## O(2×2)/Ru(0001) surface with hcp-site O at 1/4 ML coverage, F atom (bonded to C, and to Ru of the surface) of intact adsorbed CH2F2, coverage 0.99 per nm²
RPBE ΔSCF on r2SCAN+rVV10 geometries results
remark: its lab check passed, but had no case like this
binding energy of the F 1s photoemission line (zero at the Fermi level, calibrated using one measured line): 686.77 eV

## O vacancy in the interface region of SiO2 on Si(001), model 3, 4.2 Å into the amorphous SiO2 from interface 1, at a site bonded to 2 Si
DFT-HSE06 results
remark: one site in one model; one charge is only metastable; this method missed its lab check
thermodynamic transition level ε(+2/0) relative to the valence band maximum of amorphous SiO2: 1.99 eV
trap depth below the conduction band of amorphous SiO2, +2/0 transition: 5.48 eV
ε(+1/0) − E_VBM, Si: -2.77 eV
depth of the (+1/0) transition level below the Si conduction band edge: 3.90 eV
thermodynamic transition level ε(+1/0) relative to the valence band maximum of amorphous SiO2: 0.92 eV
trap depth below the conduction band of amorphous SiO2, +1/0 transition: 6.55 eV

## α-quartz SiO2 [P3221], S on O's site next to interstitial O, charge -1, spin 1/2, about C1 symmetry, nucleus: S with 1 Si at 2.09 Å and 1 O at 2.40 Å, part of the defect and with the most spin
DFT-HSE06 results
remark: this charge is never the stable one; the isotropic part lacks core polarization
³³S principal hyperfine coupling constant of smallest magnitude: -67.9 MHz
intermediate-magnitude principal value of the ³³S hyperfine tensor: -68.9 MHz
³³S A-tensor eigenvalue with the largest absolute value: 161 MHz

## surface reaction MoO2I2_ads → MoOI2_ads + O_ads on Mo(110) with 14.3 × 10¹⁴ cm⁻² of preadsorbed Zn, 1.12 nm² cell
harmonic transition-state theory on optB88-vdW//rev-vdW-DF2 results
remark: the same calculation in rev-vdW-DF2 missed its lab check on clean surfaces' barriers; an adsorbed state may be short-lived; it may split as it lands; DFT didn't follow the whole path; may be too fast, as any rise to the separated fragments isn't counted
log10 of the forward rate constant in s⁻¹ at 200 °C: -0.2
log10 of the forward rate constant in s⁻¹ at 300 °C: 2.0
log10 of the forward rate constant in s⁻¹ at 400 °C: 3.6

## a-In–Ga–Zn–O with cation ratio In:Ga:Zn = 2:1:3, O atom (neighbours Zn at 1.91 Å (which has 4 O), Zn at 1.91 Å (4 O), Zn at 1.96 Å (4 O), Zn at 2.30 Å (5 O); 2.58 Å from the defect) at an O vacancy (charge +2; the missing O was bonded to 1 In and 2 Zn; nearest metals Zn at 2.2 Å, Zn at 2.3 Å, In at 2.4 Å, Zn at 3.1 Å and In at 3.1 Å)
r2SCAN with a full core hole results
remark: such values missed their lab check; a learned potential made the glass
shift in the O K-edge absorption threshold with respect to the same atom without the defect: -0.27 eV
O K-edge XANES centroid shift (same atom, with defect minus without): 0.03 eV

## transition state for the abstraction channel leading to ScBr2 + GeH3Br in the gas-phase reaction of ScBr3 with GeH3, doublet path
ωB97X-D3(BJ) results
breaking Sc–Br bond length: 2.72 angstrom
Mayer bond order for the Sc-Br bond being cleaved: 0.39
length of the developing germanium–bromine bond: 2.36 angstrom
Mayer bond order of the forming Ge-Br bond: 0.82

## NH2 adsorbed on GaN(10-10), with one NH2 on each top Ga and one H on each top N, coverage 1.01 per nm², intact
HSE06-D3//r2SCAN+rVV10 results
remark: not checked against measurements
ΔE_ads (negative means binding): -0.37 eV

## reaction Al(CH3)2Cl* → Al(CH3)Cl* + CH3* on Al/Ni-terminated NiAl(110) precovered with 1.2 iPr-dad per nm², 1.64 nm² cell, iPr-dad: 1,4-diisopropyl-1,4-diazabutadiene
harmonic transition-state theory on rev-vdW-DF2 results
remark: this method missed its lab check on clean surfaces' barriers; may be too fast, as any rise to the separated fragments isn't counted
log10 of the forward rate constant in s⁻¹ at 200 °C: 7.9
log10 of the forward rate constant in s⁻¹ at 300 °C: 8.7
log10 of the forward rate constant in s⁻¹ at 400 °C: 9.3
log10(reaction probability per collision from the gas) at 300 °C, site blocking by the layer ignored: 0.0